First-principles data

- LaAlTa₂O₈ [Cm], neutral antisite Al on the Ta sublattice (Al_Ta) (site 2 of 2), pure-element reservoirs, 24-atom supercell: GGA-PBEsol (remark: doubtful) formation energy E_f 4.96 eV